{"compound": "a-HfO2 with an OH site density of 6.7 sites/nm²", "system": "reaction O-H* + HfCl4 → O-HfCl3* + HCl at a full inhibitor layer of butyl(dimethylamino)dimethylsilane (bound by SiMe2(nBu)(NMe2) + H* → SiC6H15* + C2H7N; 2.5 per nm²), A = 1.19 nm² per cell", "method": "rev-vdW-DF2//r2SCAN+rVV10", "remark": "not checked against measurements; one patch of a glass that a learned potential made; other bonds change too", "reaction energy before product desorption, relative to the separated reactants [eV]": 0.54}
{"compound": "W(110), with half a layer of O in threefold hollows (2×1)", "system": "reaction HfCl4 → HfCl3* + Cl* at a full inhibitor layer of aniline (bound by aniline → C6H6N* + ½ H2; 3.5 per nm²), less one molecule per cell,, 1.70 nm² cell", "method": "rev-vdW-DF2//r2SCAN+rVV10", "remark": "not checked against measurements", "reaction energy before product desorption, relative to the separated reactants [eV]": -1.12}
{"compound": "pristine (100) surface of TiN", "system": "reaction [C4H10Si]H* + Ru(EtCp)2 → [C4H10Si]Ru(EtCp)* + EtCpH (Ru(EtCp)2 = bis(ethylcyclopentadienyl)ruthenium) at a full inhibitor layer of butylsilane (bound by SiH3(nBu) → SiC4H11* + ½ H2; 5.6 per nm²), less one molecule per cell,, A = 1.78 nm², P = 10 Pa", "method": "transition-state theory on rev-vdW-DF2//r2SCAN+rVV10", "remark": "not checked against measurements; from a constrained structure, not a true saddle; other bonds change too; with estimated vibrations", "Arrhenius activation energy of the surface reaction starting from the adsorbed state at 250 °C [eV]": 5.64, "log10 of the first-order rate constant for reaction of the adsorbed species, in s⁻¹, at 250 °C": -40.8, "log10 of the reaction probability per impingement at T = 250 °C": -54.8}
{"compound": "clean (0001) facet of Ru", "system": "reaction RuO4 → RuO3* + O* at a full inhibitor layer of octylphosphonic acid (bound by OctPO3H2 → PC8H18O3* + ½ H2; 5.7 per nm²), A = 1.57 nm² per cell", "method": "optB88-vdW//r2SCAN+rVV10", "remark": "not checked against measurements; its electronic state is in doubt; the top may be a constrained point on the way into the layer", "ETS − E(separated reactants) [eV]": 2.09, "ΔETS = ETS(with inhibitor) − ETS(without inhibitor), best site on each surface [eV]": 6.66}